Computed values

At the HSE level, InAl3P2As2 in Cmm2 (on the lattice of InAl3P2Sb2) shows a calculated direct gap E<sub>g</sub>,dir of 1.662 eV.
At the BEEF-vdW level, cubic VW in Pm-3m, No. 221 shows a cell volume per atom of 15 Å3/atom.
At the DFT-LDA level, rhombohedral In<sub>3</sub>Al<sub>2</sub>P<sub>3</sub>Sb<sub>2</sub> in R3m, No. 160 (+2.25% shear strain between [11-20] and [0001]) shows a calculated band gap of 0.0 eV.
At the GGA-PBEsol level, orthorhombic Sc<sub>3</sub>Hf<sub>2</sub>ZrRu<sub>6</sub> in Immm, No. 71 shows a B<sub>0</sub> of 187 GPa.